| Formula | Symmetry | System | Method | Remark | Result |
|---|---|---|---|---|---|
| HfSn2SiO8 | #119 | - | r²SCAN | without LO-TO splitting | highest phonon wavenumber at q = 0 (without LO–TO splitting) 946 1/cm |
| MgIn2GeN4 | #121 | -1.5% equibiaxial strain in (100) | LDA | - | volume per atom 13.2 A^3/atom |
| Cu3In | #139 | keeping the Cu3Al lattice | GGA-PBEsol | - | min. optical phonon freq. at Γ (imag. as negative) 132.4 1/cm |
| BeCdZn2S4 | #160 | - | MACE-MPA-0 (machine-learned potential) | - | C44 22.67 GPa; ν_H 0.319; longitudinal wave velocity of the polycrystalline aggregate 5.152 km/s; isotropic aggregate V_S 2.655 km/s; Debye temperature derived from elastic moduli 325.4 K |
| SrAu2As2 | I4/mmm | - | HSE | - | calculated E_gap 0.00 eV |
| Ba2PdSe | #166 | - | GGA-PBEsol | - | C13 27.98 GPa; C33 55.60 GPa; C44 24.71 GPa; ν_H 0.288; longitudinal wave velocity of the polycrystalline aggregate 3.279 km/s; isotropic aggregate V_S 1.790 km/s |
| Ru2Co2Ni | #10 | - | MACE-MPA-0 (machine-learned potential) | - | G_VRH 129.4 GPa; E_VRH 327.9 GPa; frequency of the highest optical mode at Γ in the computed cell 253.8 1/cm; mixing energy relative to Ru2Co3 and Ru2Ni3 in the R-3m structure 0.669 meV atom⁻¹; ν_H 0.267; longitudinal wave velocity of the polycrystalline aggregate 6.342 km/s |
| LaLuY2O6 | Pm | -1% uniaxial strain along [100] | HSE | - | calculated E_gap 5.43 eV |